Calculations on a Zn atom (bonded to 4 O at 1.90 to 2.04 Å; 2.5 Å from the defect's centre; 2.0 Å into the amorphous InGaZn4O7 from the interface) at an O vacancy with added 2 H (charge +2; 0.1 Å into the amorphous InGaZn4O7 from the interface) in a stack of all-amorphous HfO2-on-InGaZn4O7 stack with r2SCAN ΔSCF on HSE06 geometries (remark: atoms' shifts narrowly missed their lab check; one small model of the interface; includes a wider rearrangement of the stack) yield a ΔBE (Zn 2p, same atom, with defect minus without) of 0.42 eV. With CCSD(T)//ωB97X-D3(BJ), we obtain for the dissociation of SiHBrI into SiBrI and H in the gas phase (remark: not checked against measurements) a D_0 of 2.06 eV. Calculations on an interstitial N2 molecule in amorphous In-Zn oxide (In:Zn = 1:1) (at a site beside a void where it rests at charge 0 as an N2 molecule, with N bonded to In at 2.41 Å, and N bonded to no metal, Fermi level at the conduction band minimum, against N2 gas) with HSE06 (relaxed in HSE06) (remark: a learned potential made the glass; not checked against measurements; without dispersion; one site in one model) yield a charged-state formation energy (q = 0) of 1.53 eV. With r2SCAN+rVV10, we obtain for the band of the wag of NH2 bonded to two Si (one mode per cell) at the reacting site after the step N-MoF5* + N2H4 → N-MoF4(NHNH2)* + HF (earlier: MoF6 binds at N-H and loses F as HF; one surface proton had also moved) on β-Si3N4(0001) with 6.0 NH2 and 6.0 NH per nm² (1.5 nm² cell) (remark: not checked against measurements; the product may have lower forms) an absolute IR intensity A per cell (E-field perpendicular to the surface) of 8.0 km/mol. With r2SCAN + a Boltzmann size-effect model, we obtain for beta1-Cu3Al (Fm-3m, cubic) (orientation-averaged, single crystal, diffuse surface scattering (p = 0)) (remark: not checked against measurements; its bulk resistivity comes from a calculation that missed its lab check; the phonons aren't converged; the lattice has imaginary phonons at 295 K in one or more functionals) a resistivity of a 5 nm wide square wire at 295 K of 18.3 uOhm cm, a resistivity of a 10 nm wide square wire at 295 K of 11.3 uOhm cm, a resistivity of a 20 nm wide square wire at 295 K of 7.67 uOhm cm and a resistivity of a 50 nm wide square wire at 295 K of 5.54 uOhm cm. Calculations on Pb_Pt at the (111) CTB in platinum (Fm-3m, cubic) with DFT-r2SCAN (remark: this method missed its lab check) yield a Δγ per 1% of sites (dilute random solution estimate) of -4.3 mJ/m². Calculations on a slab model of the orthorhombic Pca21 HfO2 (100) surface (free-standing, 6 cation layers) (polar axis along c, 1 H2O adsorbed on each surface per 25 Å² cell) with HSE06 on r2SCAN+rVV10 geometries (remark: not checked against measurements; sensitive to the arrangement of H; the k-mesh can miss a band edge) yield a mean electron affinity χ of the two faces, referenced to the bulk conduction band minimum of 1.83 eV. Calculations on interstitial H in amorphous InGaZnO4 of low density (5.24 g/cm³) (charge -1, with H bonded to Ga at 1.65 Å, In at 1.96 Å, and 2.48 Å from the nearest O) with DFT-r2SCAN (remark: a learned potential made the glass; this method's wavenumbers just missed their lab check) yield a highest H vibrational frequency in the harmonic approximation of 1748 cm^-1 and a QB(H) of -0.47 e. With ωB97M-V//ωB97X-D3(BJ), we obtain for the gas-phase ion-pair formation e⁻ + TiEt → Ti⁺ + C2H5⁻ + e⁻ (remark: not checked against measurements; unsure, as CCSD(T) disagrees) a thermochemical onset at 0 K of 8.66 eV. Calculations on an H atom (neighbours Ga at 1.55 Å (which has 3 O); nearest O at 2.48 and 2.49 Å) at an O vacancy holding one H (charge 0; as H on metal; the missing O was bonded to 2 Ga and 1 Zn; nearest metals Zn at 1.4 Å, Ga at 1.9 Å, Ga at 2.3 Å, Zn at 3.1 Å and Zn at 3.7 Å) in amorphous InGaZnO_x (In/Ga/Zn molar ratio 1/3/2) with LAK on r2SCAN geometries (remark: a learned potential made the glass; this form is never the stable one in HSE06) yield a s-channel spin population in the atom's projector augmented-wave sphere of 0.000 electrons. With PBEsol ΔSCF on r2SCAN geometries, we obtain for F on the As site in ZB gallium arsenide (charge +2, atom: F with 2 Ga at 2.06 to 2.07 Å, part of the defect) (remark: such values missed their lab check, which had only other elements; one k-point can split like atoms by about 0.3 eV) a F 1s binding energy minus that of fluorine substituting for arsenic in charge state 0 of 0.56 eV. With scalar-relativistic CCSD(T), we obtain for a two-atom system of uncharged P and Ca in free space (lowest state identified, atoms colliding head-on, vs. initial relative kinetic energy) (remark: not checked against measurements) a distance of closest approach r0 at E = 1000 eV of 0.4411 Å and a distance of closest approach r0 at E = 3000 eV of 0.2825 Å. With r2SCAN+rVV10//rev-vdW-DF2, we obtain for the elementary step CCHCHCCHO* + O* → CCHCHCCO* + OH* on Rh(211) (remark: the same calculation in rev-vdW-DF2 missed its lab check; the slab's lower magnetic state isn't used) an E_act vs. separately adsorbed reactants of 1.54 eV. Calculations on columnar-ordered La-substituted wurtzite AlN (La on 8.33% of cation sites, filled columns parallel to the c axis) (Al44La4N48 periodic cell, no epitaxial constraint, relaxed lattice) with DFT-r2SCAN (remark: the same calculation in r2SCAN+rVV10 missed its lab check) yield a kt^2 of 2.7 %. Calculations on the gas-phase reaction InH2(OMe) → InH + MeOH with PBE0-D3(BJ) (remark: not checked against measurements) yield an enthalpy of activation, ΔH‡, at T = 298 K for one step of 169.0 kJ/mol and an activation entropy ΔS‡ at T = 298 K and p = 1 bar for a single step of 8 J/(mol K). With RPBE, we obtain for zirconium at the coincidence interface joining Ru(0001) to β-Si3N4(0001) (solute coverage 1 atom per 1.58 nm², 25:3 coincidence cell, 30° rotation, Si3N4 strained 2.6% and 2.6%) (remark: the same calculation in r2SCAN missed its lab check; an idealized interface, with no sites tried inside the Si3N4) a change in ideal work of separation per segregant atom, Rice-Wang thermodynamic model, segregant on the Ru fracture surface (negative if embrittling) of 0.65 eV.